Calculated properties

HSE06 hybrid DFT run on tetragonal TiNb(110) slab (space group I4/mmm), d_slab = 11.4 Å (remark: doubtful: it includes the strain energy of another functional's geometry) finished: specific surface energy = 1.97 J/m²